crystal  symmetry  system  functional  result
CuMnSb  I-4m2  +2% biaxial (001) strain at constant perpendicular cell length  MACE-MPA-0 (machine-learned potential)  strain energy 6.142 meV/atom; ⟨σ∥⟩ (tension positive) 2.493 GPa
RhCu  Cm  -  PBEsol  density of states within about 0.4 eV of the Fermi energy 1.073 states/eV per atom
tetragonal tin(II) oxide  -  (001) biaxial strain, ε = -3.6%  PBEsol  density of states within about 0.2 eV of the Fermi energy 0.081 states/eV per atom
In3GaN3As  P3m1  +3% shear strain between [0001] and [11-20]  PBEsol  strain energy 0.873 meV/atom; stress in shear 0.643 GPa